Computed values

Ga on Si's site next to interstitial O in 4H-SiC in P63mc (4H polytype, charge +1, Cs symmetry, local vibrational mode: the highest of 3, mainly a stretch of C-O) was studied in r2SCAN meta-GGA, where its isotopic shift in harmonic frequency when the defect's ¹⁶O is replaced by ¹⁸O equals -32.0 1/cm and its ¹²C→¹³C isotope shift of the harmonic frequency for one C atom 1.31 Å from the defect's O equals -28.4 1/cm.
The N-Au pair (N(Si)–Au(Si)) in Si (charge -1, Cs symmetry, local vibrational mode: the highest of 2) was studied in r2SCAN meta-GGA, where its isotopic shift in harmonic frequency on replacing the defect's ¹⁴N with ¹⁵N equals -17.3 1/cm.
Within r2SCAN meta-GGA, the Si-Nb pair (Si(Hf)–Nb(Hf)) in monoclinic HfO2 in No. 14 (charge +1, C1 symmetry, local vibrational mode: the 2nd highest of 2, mainly a stretch of O-Si) (remark: its lab check passed, but had no case like this; may lie within the host's longitudinal optical band) is found to have a ²⁸Si→³⁰Si isotope shift of the harmonic frequency for the defect's Si atom of -6.7 1/cm and a harmonic isotopic shift on replacing ¹⁶O with ¹⁸O at a site 1.66 Å from the defect's Si of -26.9 1/cm.
Within r2SCAN meta-GGA, the H-C pair (H(i)–C(Si)) in beta-Si3N4 (charge -1, Cs symmetry, local vibrational mode: the 3rd highest of 4 found about its light atoms, a bend or wag of H across its bond to C) (remark: the defect has a further local mode, which wasn't calculated) is found to have a harmonic vibrational frequency shift on substituting ¹³C for the defect's ¹²C of -1.1 1/cm.
Within r2SCAN meta-GGA, the Si-Fe pair (Si(Ga)–Fe(Ga)) in GaN (charge +1, C1 symmetry, local vibrational mode: the 5th highest of 7, in a phonon gap) (remark: its lab check passed, but had no case like this) is found to have a ²⁸Si→³⁰Si isotope shift of the harmonic frequency for the defect's Si atom of -5.7 1/cm.
C on Al's site next to Zn on Al's site in alpha-Al2O3 in R-3c (charge +2, C1 symmetry, local vibrational mode: the 2nd highest of 3) was studied in r2SCAN meta-GGA (remark: its lab check passed, but had no case like this), where its harmonic vibrational frequency shift on substituting ¹³C for the defect's ¹²C equals -40.0 1/cm.
The K-B pair (K(i)–B(Si)) in alpha-quartz SiO2 in No. 154 (charge 0, C1 symmetry, local vibrational mode: the 2nd highest of 2, in a phonon gap) was studied in r2SCAN meta-GGA (remark: its lab check passed, but had no case like this; the structure may be metastable in r2SCAN; may lie within the host's longitudinal optical band), where its change in harmonic wavenumber when the defect's boron-11 atom is replaced by boron-10 equals 28.0 1/cm and its vibrational isotope shift Δν in the harmonic approximation with one nearby Si changed from ²⁸Si to ³⁰Si equals -3.1 1/cm.